According to GGA-PBEsol, the point defect Mg_Y (q = 0) in rhombohedral SrMg9Y2 [R-3m] (pure-element reservoirs, 48-atom supercell) has an energy of formation of 0.31 eV.
According to mBEEF, a neutral Te vacancy (site 4 of 4) in Hf2NbSe2Te4 [P3m1] (36-atom cell, from the pure elements) (remark: doubtful: it includes the strain energy of another functional's geometry) has an energy of formation of 2.80 eV.
According to GGA-PBEsol, the point defect C_i (q = 0) in rhombohedral Hf5Al2N3 [R-3m] (pure-element reservoirs, 40-atom supercell) has an energy of formation of 0.95 eV.
At the r2SCAN meta-GGA level, a neutral Al-on-Mg antisite (next to 4 Al, 9 Mg and 1 Sr) in SrMg7Al5 [Cm] (26-atom cell, from the pure elements) shows an energy of formation of 0.20 eV.
At the r2SCAN meta-GGA level, the point defect V_Ge (q = 0) (6-fold site) in monoclinic CoPtGe2 [P21/m] (pure-element reservoirs, 32-atom supercell) shows an energy of formation of 2.88 eV.
At the MACE-MPA-0 (machine-learned potential) level, the point defect Li_i (q = 0) in monoclinic Ge5Si2C [Cm] (pure-element reservoirs, 32-atom supercell) shows an energy of formation of -0.23 eV.
According to r²SCAN+D3(BJ)-ATM, the point defect Zn_Br (q = 0) in a sheet of ZnBr2 (Zn-rich limit, 36-atom supercell) (remark: doubtful: it includes the strain energy of another functional's geometry) has an energy of formation of 2.13 eV.
At the GAM level, the point defect V_Cs (q = 0) (8-fold site) in tetragonal Cs3NbO8 [I-42m] (pure-element reservoirs, 24-atom supercell) (remark: doubtful: it includes the strain energy of another functional's geometry) shows an energy of formation of 3.26 eV.
At the PET-OMAD-S (machine-learned potential) level, a neutral C interstitial in Ru5Rh [R32] (24-atom cell, Ru-rich) shows an energy of formation of 2.09 eV.
At the DFT-LDA level, a neutral Se-on-S antisite in Hg4SSe3 [Pmm2] (32-atom cell, from the pure elements) (remark: doubtful: it includes the strain energy of another functional's geometry) shows an energy of formation of 0.25 eV.
According to GGA-PBEsol, the point defect V_Au (q = 0) (site 1 of 3) in tetragonal Au5Zn4Ge [P4/mmm] (pure-element reservoirs, 40-atom supercell) has an energy of formation of 0.59 eV.
According to r²SCAN+rVV10, the point defect Au_V (q = 0) in tetragonal VAu [P4/nmm] (V-rich limit, 32-atom supercell) has an energy of formation of 0.27 eV.
At the AM05 level, the point defect V_Si (q = 0) (4-fold site) in tetragonal Ca2Ni4InSi3 [P-4m2] (pure-element reservoirs, 30-atom supercell) (remark: doubtful: it includes the strain energy of another functional's geometry) shows an energy of formation of 1.81 eV.
According to PET-OMat-S+D3(BJ) (machine-learned potential), the point defect V_As (q = 0) (site 3 of 4) in rhombohedral Al4B3P3As4 [R3m] (pure-element reservoirs, 56-atom supercell) has an energy of formation of 1.89 eV.
According to HSE06 hybrid DFT, the point defect V_Al (q = 0) in rhombohedral TiMo5Al2 [R-3m] (pure-element reservoirs, 32-atom supercell) (remark: doubtful: it includes the strain energy of another functional's geometry) has an energy of formation of -0.38 eV.
At the HSE06 hybrid DFT level, the point defect V_Al (q = 0) (site 1 of 7) in monoclinic Co3Ni4Al7 [Pm] (pure-element reservoirs, 28-atom supercell) (remark: doubtful: it includes the strain energy of another functional's geometry) shows an energy of formation of 3.10 eV.